When one oxygen atom introduced into the amorphous Mo36Si18N46 structure (in one cell, highest saddle point of the easiest endless diffusion path, with Mo neighbours at 1.91, 1.98, 2.03 and 2.04 Å, ZPE neglected) is calculated with PBEsol on rescaled r2SCAN geometries (remark: not checked against measurements; the glass itself settled at a saddle, which makes this unsure; a most stable site has a host atom moved to another place, and a lower one may have been missed; for H in metallic glasses such barriers are mostly above the measured ones; a learned potential made the glass), the activation energy for diffusion Qd is 3.24 eV. We ran PBEsol on rescaled r2SCAN geometries on an extra F atom in amorphous Ti42C17N41 (in one cell, at the highest saddle of the easiest endless path, with nearby atoms Ti 1.99, Ti 2.03, Ti 2.50 Å away, without zero-point energy) (remark: not checked against measurements; a site's energy may be too low, if the glass itself settled; a cell of the glass isn't fully settled; the settled glass's own saddles weren't calculated, which makes the barrier unsure; a most stable site has a host atom moved to another place, and a lower one may have been missed; for H in metallic glasses such barriers are mostly above the measured ones; a learned potential made the glass) and found that its activation energy for diffusion Qd is 3.28 eV. When one carbon atom introduced into the amorphous Mo2C structure (averaged over supercells, no ZPE correction) is calculated with DFT-r2SCAN (remark: not checked against measurements; a most stable site has a host atom moved to another place, and a lower one may have been missed; exchange with the host's own atoms wasn't searched, and may be easier; for H in metallic glasses such barriers are mostly above the measured ones; a learned potential made the glass), the activation energy for diffusion Qd is 2.70 eV. When one sulfur atom introduced into the amorphous Ti37Al27C36 structure (in one cell, at the highest saddle of the easiest endless path, with nearby atoms Al 2.24, Al 2.25, Al 2.35, Ti 3.14, Ti 3.14, Ti 3.28 Å away, without zero-point energy) is calculated with RPBE on rescaled r2SCAN geometries (remark: not checked against measurements; a site's energy may be too low, if the glass itself settled; a cell of the glass isn't fully settled; the settled glass's own saddles weren't calculated, which makes the barrier unsure; a most stable site has a host atom moved to another place, and a lower one may have been missed; for H in metallic glasses such barriers are mostly above the measured ones; a learned potential made the glass), the activation energy for diffusion Qd is 2.49 eV.